First-principles data

Within DFT-PBEsol, the band of the Hf-O stretch of OH bonded to Hf (the higher in wavenumber of 2 such; one mode per cell) at the reacting site before the step Hf-O-H* + SiMe3(NMe2) → Hf-O-SiMe3* + HNMe2 (earlier: HfCl4 binds at O-H and loses Cl as HCl, then H2O replaces the grafted group's Cl with OH, releasing HCl (three times)) on hydroxylated (101) face of α-cristobalite SiO₂ with 4.9 OH nm⁻² present as single silanols (slab model with a cell area of 1.6 nm²) (remark: not checked against measurements; less sure, as it couples to atoms that were held) is found to have an infrared intensity I_⊥ (per cell, field perpendicular to the surface plane) of 84 km/mol.

The band of the antisymmetric Ge-H stretch of GeH2 bonded to two Ge (mixed with the antisymmetric Ge-H stretch of GeH2 bonded to Ge; one mode per cell) at the reacting site after the step Ge2H6(g) → Ge2H5* + H* (at the two atoms of one dimer (bare Si and bare Ge)) on clean Si(001)-2×1 (2.4 nm² cell) was studied in rev-vdW-DF2 (remark: not checked against measurements; the product may have lower forms), where its infrared intensity I_⊥ (per cell, field perpendicular to the surface plane) equals 56 km/mol.

The band of the scissor of NH2 bonded to Si (one mode per cell) at the reacting site before the step N-HfCl2(NH2)* + NH3 → N-HfCl(NH2)2* + HCl (earlier: HfCl4 binds at N-H and loses Cl as HCl, then NH3 replaces the grafted group's Cl with NH2, releasing HCl) on β-Si3N4(0001) with 6.0 NH2 and 6.0 NH per nm² (1.5 nm² cell) was studied in DFT-PBEsol (remark: not checked against measurements), where its infrared intensity I_⊥ (per cell, field perpendicular to the surface plane) equals 20 km/mol.